DFT results

alpha-tin, iridium on a lattice site, 1 out of 32 by OFR2 → electronic density of states near the Fermi level (within about 0.4 eV) 0.219 states/eV per atom
orthorhombic zinc tantalate (Imm2), (100) surface, slab thickness = 11.3 Å by HSE06 → IP 7.87 eV
K2NiF4-type barium orthostannate, rhodium at the tin position, 1 out of 5 by r²SCAN → unit-cell parameter a 4.141 angstrom, cell length c 13.26 angstrom, mean dopant–neighbour distance over the 6 closest atoms 2.030 angstrom, change in average atomic volume -1.218 %
tetragonal BaIr2BP (I4mm), neutral iridium vacancy, 25-atom supercell by r²SCAN → electronic density of states near the Fermi level (within about 0.4 eV) 0.348 states/eV per atom
monoclinic BaGeAs2O8 (C2/m), neutral native germanium interstitial, relative to the pure elements, supercell of 36 atoms by GGA-PBEsol → formation enthalpy 1.18 eV
monoclinic Hf2TiTe6 (C2/m), atomically thin sheet, thickness of 2 layers by r²SCAN+D3(BJ) → electronic density of states near the Fermi level (within about 0.2 eV) 0.276 states/eV per atom
tetragonal VPd3Au12 (P4/mmm), neutral native vanadium interstitial, relative to the pure elements, supercell of 32 atoms by r²SCAN (remark: doubtful: the pseudopotential, basis or grid may have caused an error) → formation enthalpy 2.69 eV
Ga4B3As7 (Cm), neutral Ga vacancy (site 3 of 4), 42-atom cell by HSE06 (remark: doubtful) → total magnetization of the cell 0.500 μB, largest on-site spin moment 0.223 μB
Al2CS (I-42d), (110) surface, 10.6 Å film by r²SCAN+D3(BJ) → IP 5.34 eV
tetragonal YCu4As2 (P4_2/mnm) by r²SCAN → unit-cell parameter a 7.391 angstrom, cell length c 3.922 angstrom, crystallographic density D_x 7.642 g/cc, mean nearest-neighbour (NN) spacing 2.491 angstrom, shortest interatomic distance 2.413 angstrom
Nb4W3, (0001) slab, around 13 Å thick, {111} surface in the parent cubic setting, substitutional V on the outermost W sites by HSE06 (remark: doubtful: the result may owe much to the strain of another method's geometry) → total magnetic moment per atom 0.26 μ_B/atom
tetragonal Ba9In4 (I4/m), (101) surface, slab thickness = 5.4 Å by LDA (remark: doubtful: it includes the strain energy of another functional's geometry) → specific surface energy 0.68 J/m^2
rhombohedral KMg2Cd2As3 (R-3m), neutral interstitial argon atom, 32-atom supercell by r²SCAN → maximum atomic displacement in the host lattice 0.538 angstrom
trigonal BaYCu2Ge2 (P-3m1) by HLE17 → electronic density of states near the Fermi level (within about 0.4 eV) 0.465 states/eV per atom
rhombohedral LaYS2 (R-3m) by rev-vdW-DF2 → computed energy band gap 0.00 eV
monoclinic Ni2Al5 (C2/c) by PET-OMat-S (machine-learned potential) → bulk elastic modulus 108 GPa